First-principles data

* gaseous SnF3(OH), name: trifluoro(hydroxo)tin: CCSD(T)//ωB97X-D3(BJ) (remark: not checked against measurements) vertical ionization energy 13.27 eV, adiabatic ionization energy 12.20 eV, vertical electron affinity 1.04 eV, adiabatic electron affinity 1.97 eV, anion vertical detachment energy 3.71 eV
* gaseous GeH3(SH), name: (sulfanyl)germane: r2SCAN-D4//ωB97X-D3(BJ) (remark: not checked against measurements) vertical ionization energy 9.52 eV, adiabatic ionization energy 9.32 eV
* gaseous NbCl5(OH2), name: aquapentachloroniobium: r2SCAN-D4//ωB97X-D3(BJ) (remark: not checked against measurements) vertical ionization energy 10.00 eV, adiabatic ionization energy 9.58 eV, vertical electron affinity 2.32 eV, adiabatic electron affinity 2.82 eV, anion vertical detachment energy 3.02 eV
* gaseous Li(MeCp), name: (methylcyclopentadienyl)lithium: B2GP-PLYP-D3(BJ)//ωB97X-D3(BJ) (remark: not checked against measurements) vertical ionization energy 7.70 eV, adiabatic ionization energy 7.28 eV
* gaseous BaCl2, name: barium dichloride: CCSD(T)//ωB97X-D3(BJ) (remark: not checked against measurements) vertical ionization energy 10.06 eV, adiabatic ionization energy 8.99 eV, vertical electron affinity 0.87 eV, adiabatic electron affinity 0.98 eV, anion vertical detachment energy 1.01 eV
* gaseous ZrH2F2, name: difluorodihydridozirconium: CCSD(T)//ωB97X-D3(BJ) (remark: not checked against measurements) vertical ionization energy 11.35 eV, adiabatic ionization energy (the cation is rearranged) 8.70 eV, vertical electron affinity 0.44 eV, adiabatic electron affinity 0.77 eV, anion vertical detachment energy 1.12 eV
* gaseous AlH2(iPr), name: dihydrido(isopropyl)aluminium: CCSD(T)//ωB97X-D3(BJ) vertical ionization energy 9.47 eV, adiabatic ionization energy 8.48 eV
* gaseous ZnEt2(OMe2), name: (dimethyl ether)diethylzinc: B2GP-PLYP-D3(BJ)//ωB97X-D3(BJ) (remark: not checked against measurements) vertical ionization energy 8.02 eV, adiabatic ionization energy 7.26 eV
* gaseous AlMe(NEt2), name: (diethylamido)(methyl)aluminium: B2GP-PLYP-D3(BJ)//ωB97X-D3(BJ) (remark: not checked against measurements) vertical ionization energy 6.98 eV, adiabatic ionization energy 5.73 eV, vertical electron affinity 0.59 eV, adiabatic electron affinity 0.94 eV, anion vertical detachment energy 1.19 eV
* gaseous Ca(OH)2, name: dihydroxocalcium: PBE0-D3(BJ)//ωB97X-D3(BJ) (remark: not checked against measurements) vertical ionization energy 9.19 eV, adiabatic ionization energy 8.65 eV, adiabatic electron affinity 0.42 eV, anion vertical detachment energy 0.56 eV
* gaseous WH2Cl2, name: dichlorodihydridotungsten: B2GP-PLYP-D3(BJ)//ωB97X-D3(BJ) (remark: not checked against measurements) vertical ionization energy 8.37 eV, adiabatic ionization energy 8.08 eV, vertical electron affinity 1.32 eV, adiabatic electron affinity 1.70 eV, anion vertical detachment energy 2.13 eV
* gaseous Si(SiCl3)Cl, name: chloro(trichlorosilyl)silicon: B2GP-PLYP-D3(BJ)//ωB97X-D3(BJ) vertical ionization energy 8.89 eV, adiabatic ionization energy 8.41 eV
* gaseous NF2Cl, name: chlorodifluoroamine: B2GP-PLYP-D3(BJ)//ωB97X-D3(BJ) vertical ionization energy 12.11 eV
* gaseous IrH, name: iridium monohydride: r2SCAN-D4//ωB97X-D3(BJ) (remark: not checked against measurements) vertical ionization energy 8.83 eV, adiabatic ionization energy 8.83 eV
* gaseous PCl4, name: phosphorus tetrachloride: B2GP-PLYP-D3(BJ)//ωB97X-D3(BJ) (remark: not checked against measurements) vertical ionization energy 8.78 eV, adiabatic ionization energy 6.86 eV, vertical electron affinity 2.38 eV, adiabatic electron affinity 3.65 eV, anion vertical detachment energy 4.53 eV
* gaseous ZnH(SiMe3), name: hydrido(trimethylsilyl)zinc: r2SCAN-D4//ωB97X-D3(BJ) (remark: not checked against measurements) vertical ionization energy 8.34 eV, adiabatic ionization energy 7.78 eV
* gaseous ScBr2(NH2), name: amidodibromoscandium: B2GP-PLYP-D3(BJ)//ωB97X-D3(BJ) (remark: not checked against measurements) vertical ionization energy 10.16 eV, adiabatic ionization energy 9.38 eV, vertical electron affinity 0.95 eV, adiabatic electron affinity 1.17 eV, anion vertical detachment energy 1.37 eV
* gaseous TaH2Cl, name: chlorodihydridotantalum: r2SCAN-D4//ωB97X-D3(BJ) (remark: not checked against measurements) vertical ionization energy 8.08 eV, adiabatic ionization energy 7.74 eV, vertical electron affinity 0.97 eV
* gaseous Pd(OH), name: hydroxopalladium: r2SCAN-D4//ωB97X-D3(BJ) (remark: not checked against measurements) vertical ionization energy 8.83 eV, adiabatic ionization energy 8.75 eV, vertical electron affinity 1.40 eV, adiabatic electron affinity 1.43 eV, anion vertical detachment energy 1.47 eV
* gaseous CHFClI, name: chlorofluoroiodomethane: CCSD(T)//ωB97X-D3(BJ) vertical ionization energy 9.99 eV, adiabatic ionization energy 9.91 eV
* gaseous Co(OAc), name: (acetato)cobalt: CCSD(T)//ωB97X-D3(BJ) (remark: not checked against measurements; spin-contaminated) vertical ionization energy 7.38 eV, adiabatic ionization energy 7.09 eV, vertical electron affinity 1.16 eV, adiabatic electron affinity (the anion is rearranged) 1.34 eV
* gaseous ScF, name: scandium monofluoride: r2SCAN-D4//ωB97X-D3(BJ) (remark: not checked against measurements; not a one-electron transition, so may not be a spectrum's first strong band) vertical ionization energy 6.46 eV
* gaseous HfCl2(OMe)2, name: dichlorodimethoxohafnium: r2SCAN-D4//ωB97X-D3(BJ) (remark: not checked against measurements) vertical ionization energy 9.79 eV, adiabatic ionization energy 9.76 eV, adiabatic electron affinity 0.19 eV, anion vertical detachment energy 1.97 eV
* gaseous BeI2, name: beryllium diiodide: B2GP-PLYP-D3(BJ)//ωB97X-D3(BJ) (remark: not checked against measurements) vertical ionization energy 9.73 eV, adiabatic ionization energy 9.77 eV, adiabatic electron affinity 0.66 eV, anion vertical detachment energy 1.61 eV
* gaseous Si(NCO)4, name: tetrakis(isocyanato)silane: B2GP-PLYP-D3(BJ)//ωB97X-D3(BJ) (remark: not checked against measurements) vertical ionization energy 11.27 eV, adiabatic ionization energy 10.89 eV, adiabatic electron affinity 0.46 eV, anion vertical detachment energy 2.40 eV
* gaseous NbF5(AsH3), name: (arsine)pentafluoroniobium: r2SCAN-D4//ωB97X-D3(BJ) (remark: not checked against measurements) vertical ionization energy 11.23 eV, adiabatic ionization energy (the cation is in loosely held pieces) 9.50 eV, vertical electron affinity 0.66 eV, adiabatic electron affinity 1.45 eV, anion vertical detachment energy 1.98 eV
* gaseous BHMe, name: hydrido(methyl)boron: CCSD(T)//ωB97X-D3(BJ) (remark: not checked against measurements) vertical ionization energy 7.99 eV, adiabatic electron affinity 0.08 eV, anion vertical detachment energy 0.33 eV
* gaseous AlMe(PH3), name: methyl(phosphine)aluminium: ωB97M-V//ωB97X-D3(BJ) (remark: not checked against measurements) vertical ionization energy 7.13 eV, adiabatic ionization energy 6.75 eV
* gaseous InH(NMe2), name: (dimethylamido)hydridoindium: PBE0-D3(BJ)//ωB97X-D3(BJ) (remark: not checked against measurements) vertical ionization energy 7.57 eV, adiabatic ionization energy 6.48 eV, vertical electron affinity 1.08 eV, adiabatic electron affinity 1.60 eV, anion vertical detachment energy 1.85 eV
* gaseous TiClBr2, name: dibromochlorotitanium: PBE0-D3(BJ)//ωB97X-D3(BJ) vertical ionization energy 9.00 eV
* gaseous GaCl3(AsH3), name: (arsine)trichlorogallium: PBE0-D3(BJ)//ωB97X-D3(BJ) (remark: not checked against measurements) vertical ionization energy 10.43 eV, vertical electron affinity 0.34 eV, adiabatic electron affinity (the anion is in loosely held pieces) 1.53 eV, anion vertical detachment energy (the anion is in loosely held pieces) 3.36 eV
* gaseous MoO2I2, name: diiododioxomolybdenum: B2GP-PLYP-D3(BJ)//ωB97X-D3(BJ) (remark: not checked against measurements) vertical ionization energy 9.84 eV, adiabatic ionization energy 9.82 eV, adiabatic electron affinity 2.57 eV